Calculated properties

compound & case & theory & remark & smallest-magnitude principal value of the ¹¹⁹Sn hyperfine tensor [MHz] & principal ¹¹⁹Sn hyperfine coupling constant of intermediate magnitude [MHz] & principal ¹¹⁹Sn hyperfine coupling constant of largest magnitude [MHz] \\
\hline
rutile SnO$_{2}$ & gallium substituting for tin paired with antimony substituting for tin, charge +1, spin 1/2, about Cs symmetry, nucleus: Sn with 6 O at 2.03 to 2.21 Å, 2.21 Å from the atom with the most spin & HSE & the isotropic part lacks core polarization & 87.9 & 93.1 & 108 \\